Computed values

compound, symmetry, system, method, remark, result
(110)-oriented Pt3Si surface, C2/m, film 13.6 angstroms in thickness, HISS, doubtful: it includes the strain energy of another functional's geometry, E_surf 1.66 J m⁻²
(100)-oriented Mg8Pt2Bi3 surface, Cmmm, film 13.4 angstroms in thickness, r2SCAN, -, work function φ 3.75 eV
Ca2Fe2P2CN, Imma, -, PBEsol+DMFT, -, long-time d-shell moment in the paramagnet (maximum over sites) 0.623 μB; max. instantaneous d moment 1.803 μB; quasiparticle mass enhancement 1.859
(100)-oriented Zr2MoGe2 surface, P4/mbm, film 6.8 angstroms in thickness, HISS+SOC, -, theoretical energy gap 0.00 eV
YTe2, P4/nmm, "(100) surface, 6.6 Å film", HSE06, -, work function φ 5.06 eV
Au3In4, I-43d, -, PBEsol, doubtful, DOS near EF (about ±0.4 eV) 0.295 states/eV per atom
(010)-oriented YAlN2 surface, Pna2_1, film 3.5 angstroms in thickness, HSE06, -, theoretical energy gap 2.50 eV
MgLa5Sc2, I4mm, "neutral magnesium interstitial, simulation box of 32 atoms", LDA, -, DOS near EF (about ±0.4 eV) 1.359 states/eV per atom